Calculated properties

When a (11-20) slab of SrCu<sub>2</sub>Sn intermetallic (space group No. 166) (8.9 Å film) is calculated with r²SCAN, the work function Φ is 3.67 eV. When a free-standing 2D crystal of hafnium telluride (Hf<sub>3</sub>Te<sub>2</sub>) (space group No. 139) (1 layer) is calculated with r2SCAN+rVV10, the work function Φ is 4.05 eV. We ran PBEsol on a (001) slab of coldwellite (Pd<sub>3</sub>Ag<sub>2</sub>S) (7.2 Å film) and found that its work function Φ is 4.86 eV. We ran PBEsol on the (100) surface of BaCu2Si (space group Pmmn) (8.3 Å film) and found that its work function Φ is 3.08 eV. We ran LDA on the (100) surface of Zr2TiSi2 (space group P4/mbm) (6.8 Å film) and found that its work function Φ is 3.73 eV. When a (110) slab of V<sub>4</sub>CrMn<sub>3</sub> intermetallic (space group No. 123) (10.1 Å film) is calculated with r²SCAN, the work function Φ is 4.83 eV. We ran optPBE-vdW on the (110) surface of ScAu2Zn (space group Fm-3m) (4.6 Å film) and found that its work function Φ is 4.34 eV. When a (100) slab of hafnium cobalt germanide (Hf<sub>2</sub>CoGe<sub>2</sub>) (space group No. 127) (12.4 Å film) is calculated with r²SCAN, the work function Φ is 3.80 eV. We ran r2SCAN+D3(BJ)-ATM+SOC on the (010) surface of ZrPd2Si2 (space group Cmc21) (11.2 Å film) and found that its work function Φ is 4.34 eV. When a sheet of Ta2Pt3S2Se8 (space group C2/m) (1 layer) is calculated with N12, the work function Φ is 4.93 eV. When the (110) surface of Zr5RuCo4 (space group P4/mmm) (4.5 Å film) is calculated with r²SCAN, the work function Φ is 3.84 eV. We ran WC on a (001) slab of MoCo<sub>2</sub> intermetallic (space group No. 63) (6.1 Å film) and found that its work function Φ is 4.75 eV.